1. Al3 Ga3 In2 N8 (space group P-4): PBE+D3(BJ) electron effective mass 0.18 m_0